Simulation summary

[scalar-relativistic MP2] Pt–Pb pair (neutral atoms, isolated), lowest unrestricted SCF solution located (remark: unlike r2SCAN's): net number of unpaired spins (1.5 Å apart) = 0.00
[harmonic transition-state theory on optB88-vdW//rev-vdW-DF2] H2O_ad + O_ad → 2 OH_ad on the mixed Al–Sc termination of Al3Sc(111) (remark: the same calculation in rev-vdW-DF2 missed its lab check on barriers): log10 of the forward rate constant in s⁻¹ (200 °C, per site at unit coverages) = 8.0, log10 of the forward rate constant in s⁻¹ (300 °C, per site at unit coverages) = 8.7, log10 of the forward rate constant in s⁻¹ (400 °C, per site at unit coverages) = 9.2, log10 of the backward rate constant in s⁻¹ (300 °C, per site at unit coverages) = 9.4
[PBEsol (partly with r2SCAN force constants) + T-matrix and Boltzmann transport] BN [F-43m], C on N's site, charge -1, no free-carrier scattering (remark: the same calculation in r2SCAN missed its lab check on dopants that give free carriers; the defect's scattering is probably a little low): threshold defect concentration (lowering the lattice thermal conductivity at 300 K by 10%) = 6.4e+20 cm⁻³
[transition-state theory on r2SCAN+rVV10] Hf2Si2O5N2 glass, reaction Si-O + H2O → Si-OH + H-O of one molecule with one Si-O bond, attack on Si bonded to 3 O and 1 N, cleaving one typical 1.59 Å bond to O that bridges 2 Si at 171° (remark: not checked against measurements; a learned potential made the glass; other bonds change too; may be several orders of magnitude too high; the search is unsure in glasses with a metal; the highest of 2 saddles; rough, as the saddle's unstable mode wasn't resolved; the attacked bond doesn't fully break; a higher saddle may lie on the way; no tunnelling or back reaction): log10 of the rate per bond in s⁻¹ (in equilibrium with the gas at 1 bar, 25 °C) = -34.4
[TASK on r2SCAN+rVV10 geometries] 2H-stacked WSe2 (P63/mmc) in which arsenic substitutes for 2.08% of the selenium atoms (impurity density 6.7×10²⁰ cm⁻³), layered crystal in bulk form, neutral dopant superlattice, r2SCAN+rVV10 cell parameters of the undoped host, SOC excluded (remark: the same calculation in HSE06 missed its lab check): optical effective mass along c (undoped host with as many holes in rigid bands) = 1.18 m_e, optical effective mass perpendicular to c (undoped host with as many holes in rigid bands) = 0.708 m_e
[LAK on r2SCAN geometries] Ge-substituted InP (F-43m, P-site dopant fraction 6.25%, dopant concentration 1.2×10²¹ cm⁻³), periodic doping, neutral charge state, lattice vectors held at pristine r2SCAN+rVV10 values, SOC off (remark: not checked against measurements): shift on doping of the lowest level into which the valence band edge splits = -0.532 eV, spectral weight of the lowest level into which the valence band edge splits = 18 %, shift on doping of the second-lowest level into which the valence band edge splits = 0.304 eV, spectral weight of the second-lowest level into which the valence band edge splits = 81 %
[r2SCAN+rVV10] AlCl3 on θ-TaN(0001), clean Ta-terminated slab, molecular adsorbate, areal density 1.12 nm⁻² (remark: this method missed its lab check; the surface is metastable, as it has a lower form; at best metastable, as a reacted form is lower in r2SCAN+rVV10): adsorption energy (against half a free Al2Cl6 molecule) = -2.22 eV
[r²SCAN] amorphous InGaZnO4 of low density (5.53 g/cm³), In atom (neighbours O at 2.01, 2.16, 2.17, 2.22 and 2.29 Å; nearest metal In at 3.25 Å; 4.72 Å from the defect) at an O vacancy holding one H (charge 0; as H on metal; the missing O was bonded to 2 In and 1 Ga; nearest metals Ga at 1.7 Å, In at 2.6 Å, Ga at 2.9 Å, Zn at 3.2 Å and Ga at 3.5 Å) (remark: a learned potential made the glass; it may ionize in a larger cell; this form is never the stable one in HSE06): net s spin on the atom (in its PAW sphere) = 0.005 electrons, net p spin on the atom (in its PAW sphere) = 0.002 electrons, net d spin on the atom (in its PAW sphere) = 0.000 electrons
[HSE06 on r2SCAN geometries] In-Zn-O in the amorphous phase (In:Zn at. ratio 1:3), O atom (bonded to 1 In and 3 Zn; 3.40 Å from the defect) at an O vacancy holding one H (charge +1; as H on metal; the missing O was bonded to 2 In and 1 Zn; nearest metals Zn at 1.8 Å, In at 2.1 Å, Zn at 2.7 Å, In at 2.7 Å and Zn at 2.9 Å) (remark: such values missed their lab check; a learned potential made the glass; includes a lasting rearrangement of the glass): quadrupole coupling C_Q of ¹⁷O = 3.30 MHz
[transition-state theory with Eckart tunneling on ωB97M-V//ωB97X-D3(BJ)] the gas-phase ligand exchange GeCl4 + SiH2I2 → GeCl3I + SiH2ClI (remark: not checked against measurements): log10 of the rate constant in cm³ molecule⁻¹ s⁻¹ (100 °C, high-pressure limit) = -36.0, log10 of the rate constant in cm³ molecule⁻¹ s⁻¹ (200 °C, high-pressure limit) = -31.5, log10 of the rate constant in cm³ molecule⁻¹ s⁻¹ (300 °C, high-pressure limit) = -28.6, log10 of the rate constant in cm³ molecule⁻¹ s⁻¹ (400 °C, high-pressure limit) = -26.6
[HSE06 (partly with r2SCAN force constants) + T-matrix and Boltzmann transport] zinc-blende GaP [F-43m], Zr on Ga's site, charge +1, no free-carrier scattering, 1e20 defects/cm³, 300 K, relaxation-time approximation (remark: the same calculation in r2SCAN missed its lab check on dopants that give free carriers; the defect's scattering is probably a little low; from a small supercell, whose images affect the defect strongly): phonon frequency (below which 50% of the heat is carried) = 1.4 THz, phonon mean free path (below which 50% of the heat is carried) = 520 nm
[LC-ωPBE-D3(BJ)/SMD//B3LYP-D4] the aqueous oxidation of the Si-Si bond of SiF2-Si on an edge of a ten-atom cage cut from silicon and capped with H, as on a (100) face (a cluster model of silicon) by peracetic acid, 3 further explicit waters, etchant at 1 mol/L, multistep oxidation (remark: this method missed its lab check): Gibbs energy barrier at 25 °C (largest rise from the reactants or any minimum reached first) = 68.0 kJ/mol, log10 of the Eyring rate per bond in s⁻¹ (25 °C, 1 mol/L of etchant) = 0.9
[r2SCAN-D4//ωB97X-D3(BJ)] the gas-phase dissociation GeFBr2 → GeBr2 + F (remark: not checked against measurements): bond dissociation energy at 0 K = 3.43 eV
[B3LYP-D4/C-PCM with no outer waters] [Pd(OH)2(H2O)4]2+ (solvent: water), octahedral, S = 0: highest harmonic wavenumber = 3760 cm-1
[transition-state theory on r2SCAN-D4//PBE0-D3(BJ)] the gas-phase reaction BeEt2 → BeHEt + C2H4 (remark: not checked against measurements; the saddle lies below the separated products): log10 of the high-pressure rate constant in s⁻¹ (200 °C) = -0.4, log10 of the high-pressure rate constant in s⁻¹ (300 °C) = 1.9, log10 of the high-pressure rate constant in s⁻¹ (400 °C) = 3.5
[rev-vdW-DF2] adsorbate-free Mo(110) surface, ordered monolayer of the amine C8H19N (R-NH2 → RNH2*, R = octyl), molecules packed at 4.09 per nm², 2 to a cell (remark: this kind of calculation missed its lab check; such tilts were far too large): mean tilt of the tails from the surface normal = 47 degrees
[scalar-relativistic r2SCAN] an isolated pair of neutral Ar and Ti atoms, lowest electronic state found: energy of the next electron configuration found above the lowest (0.6 Å apart) = 0.73 eV, energy of the next electron configuration found above the lowest (0.8 Å apart) = 0.98 eV, energy of the next electron configuration found above the lowest (0.9 Å apart) = 0.77 eV, energy of the next electron configuration found above the lowest (1 Å apart) = 0.77 eV, energy of the next electron configuration found above the lowest (1.1 Å apart) = 0.10 eV, energy of the next electron configuration found above the lowest (1.2 Å apart) = 0.01 eV
[transition-state theory on ωB97M-V//r2SCAN+rVV10] non-crystalline SiO2 with 4.1 surface OH groups per square nanometer, reaction [C5H13O2Si]* + Ru(tmm)(CO)3 → [C5H13O2Si]Ru(tmm)(CO)2* + CO (Ru(tmm)(CO)3 = tricarbonyl(trimethylenemethane)ruthenium) at a full inhibitor layer of trimethoxy(propyl)silane (bound by Si(nPr)(OMe)3 + H* → SiC5H13O2* + CH4O; 2.8 per nm²), 1.45 nm² surface unit cell, gas-phase pressure of 10 Pa (remark: not checked against measurements; an unconfirmed saddle; one patch of a glass that a learned potential made; the separated products may be too high; the slab has a lower form; with estimated vibrations): log10 of the net rate per site in s⁻¹, ignoring competing reactions (150 °C) = -14.6, log10 of the net rate per site in s⁻¹, ignoring competing reactions (250 °C) = -12.1, log10 of the net rate per site in s⁻¹, ignoring competing reactions (350 °C) = -10.4
[CCSD(T)//ωB97X-D3(BJ)] gas-phase negative ion formation via e⁻ + HCHO → CH2⁻ + O (remark: not checked against measurements): thermochemical threshold energy at 0 K = 6.98 eV
[r2SCAN+rVV10 with HSE06 band edges] wurtzite CdS [P63mc], Al on Cd's site, with the pure elements as reservoirs (remark: not checked against measurements): formation energy with Fermi level in mid gap = -1.53 eV, most stable charge with Fermi level in mid gap = 1 e
[BEEF-vdW on rescaled rev-vdW-DF2 geometries] inward diffusion of O at the Nb(110) surface, 1.6 O atoms/nm², from its most stable site up to 2.15 Å deep to that 2.15 to 4.3 Å deep: overall barrier (without zero-point energy) = 0.83 eV
[rev-vdW-DF2 on r2SCAN+rVV10 geometries] isolated Fe atom on defective free-standing ML 1T-ZrS2 (one V_S, upper S sublayer) (remark: not checked against measurements): barrier to pass through the sheet from where it lands (from above) = 1.15 eV, barrier to pass through the sheet from where it lands (from below) = 1.99 eV
[ωB97X-D3(BJ)] product complex for the gas-phase protonolysis reaction HfF4 + HCl → HfClF3 + HF, total electron spin 0: Hf-F distance (bond that the reaction breaks) = 2.43 Å, Hf-F Mayer bond order (bond that the reaction breaks) = 0.21, H-Cl distance (bond that the reaction breaks) = 2.30 Å, H-Cl Mayer bond order (bond that the reaction breaks) = 0.07, Hf-Cl distance (bond that the reaction forms) = 2.40 Å, Hf-Cl Mayer bond order (bond that the reaction forms) = 0.90
[r²SCAN] an O vacancy with added H near the interface of amorphous Al2O3 on amorphous InGaZnO4, 2.4 Å into the amorphous InGaZnO4 from interface 1 (remark: one site in one model; one charge is only metastable; the glass itself may hold the carrier; the passivant doesn't stay bonded at the defect; a nearby site is lower; a lower state of another sort isn't counted; includes a wider rearrangement of the stack; the same calculation in HSE06 missed its lab check): transition level above valence band of amorphous InGaZnO4 (+3/+1) = 1.73 eV